r²SCAN on HSE06 geometries run on BN [F-43m], Ni on B's site, charge 0, spin 3/2, about Td symmetry, nucleus: Ni with 4 N at 1.79 Å, part of the defect and with the most spin (remark: transition-metal guests' couplings missed their lab check; the orbital term is left out, and may be large) finished: axial ⁶¹Ni hyperfine coupling b (A∥ = a + 2b) = 0.00 MHz